Computed values

Compound & Space group & Case & Method & Remark & Result \\
\hline
orthorhombic nickel monosilicide (NiSi) & Pnma & substitutional As-As pair on Si sites, MnP type structure, 96-site supercell, 3.19 Å apart, on lattice sites 3.16 Å apart, sharing 2 host neighbours & RPBE on rescaled r2SCAN geometries & not checked against measurements & binding energy (positive if they attract) 0.027 eV \\
cubic molybdenum (Mo) & Im-3m & Ag_Mo-O_i pair, 108-site supercell & RPBE on rescaled r2SCAN geometries & not checked against measurements; the interaction reaches far, so further shells and periodic images may matter & binding energy (of the most stable configuration found, positive if they attract) 0.602 eV \\
W (single atom) / free-standing pristine 1L 1T-PtSe2 & - & - & r2SCAN+rVV10 & this method missed its lab check; may not be converged; at its deepest site the atom has taken the place of one Pt, which it pushed off & binding energy (at its deepest site, against the free atom, positive if bound) 5.49 eV; energy relative to bulk W (at its deepest site) 2.87 eV \\
single Mn atom on suspended pristine single-layer 1H-WSe2, 6% biaxial tension applied & - & - & RPBE on r2SCAN+rVV10 geometries & the same calculation in r2SCAN+rVV10 missed its lab check & binding energy (at its deepest site, against the free atom, positive if bound) 1.52 eV; energy relative to the free atom (at the transition state for passing through) -0.06 eV \\
one F atom on free-standing monolayer h-BN with a single B vacancy whose 3 rim atoms are replaced by O & - & - & RPBE-D3(0) on r2SCAN+rVV10 geometries & barely checked against measurements & binding energy (at its deepest site, against the free atom, positive if bound) 1.88 eV; energy relative to ½ F2 (at its deepest site) -0.90 eV; energy relative to an adatom on the pristine sheet (at its deepest site) -0.08 eV \\
cubic copper (Cu) & Fm-3m & Co_Cu-N_i pair, 108-site supercell & DFT (r2SCAN) & not checked against measurements; the functionals find different magnetic states; a lower filling of the d orbitals may be missing & binding energy (of the most stable configuration found, positive if they attract) 0.399 eV \\
cubic rhodium metal (Rh) & Fm-3m & Ru_Rh-O_i pair, 108-site supercell & DFT (r2SCAN) & not checked against measurements & binding energy (of the most stable configuration found, positive if they attract) 0.140 eV \\
one In atom on free-standing pristine monolayer h-BN, at 6% biaxial tension & - & - & RPBE on r2SCAN+rVV10 geometries & the same calculation in r2SCAN+rVV10 missed its lab check & binding energy (at its deepest site, against the free atom, positive if bound) -0.07 eV; energy relative to the free atom (at the transition state for passing through) 7.06 eV \\